{"compound": "trigonal Ta3MoSi2C2", "space_group": "P3m1, no. 156", "method": "PBEsol", "elastic constant C33 [GPa]": 346.8, "elastic constant C44 [GPa]": 210.2, "Poisson's ratio (Hill average)": 0.288, "longitudinal speed of sound in a polycrystal [km/s]": 5.966, "transverse speed of sound in a polycrystal [km/s]": 3.254, "elastic Debye temperature [K]": 456.3}
{"compound": "V7W", "space_group": "I4/mmm", "method": "HSE06", "energy of formation [eV/atom]": 0.0}